Q: What does HSE06 give for Cl_O-Zn_Al in sapphire (Al₂O₃) (charge +1, spin 1/2, about C1 symmetry, nucleus: Cl with 3 Al at 2.14 to 2.25 Å and 1 Zn at 2.41 Å, part of the defect, 2.7 Å from the atom with the most spin) (remark: the isotropic part lacks core polarization; in a test radical the isotropic part was over 25% off the all-electron value)?
A: The ³⁵Cl HFC tensor principal component (smallest in magnitude) is -1.23 MHz, the ³⁵Cl A-tensor eigenvalue with the middle absolute value is -1.27 MHz and the chlorine-35 hyperfine interaction principal value of greatest magnitude is 5.26 MHz.

Task: estimate the HSE06 result for C on O's site next to Cl on O's site in monoclinic ZrO2 (P21/c) (charge -2, spin 1/2, on the O site with 4 Zr at a mean 2.21 Å and the O site with 3 Zr at a mean 2.09 Å, about C1 symmetry, nucleus: Cl with 3 Zr at 2.41 to 2.64 Å, 2 O at 2.63 to 2.69 Å and 1 C at 2.72 Å, part of the defect, 2.41 Å from the atom with the most spin) (remark: the isotropic part lacks core polarization; in a test radical the isotropic part was over 25% off the all-electron value).
Answer: ³⁵Cl HFC tensor principal component (smallest in magnitude) -2.21 MHz, ³⁵Cl A-tensor eigenvalue with the middle absolute value -2.87 MHz and chlorine-35 hyperfine interaction principal value of greatest magnitude -3.77 MHz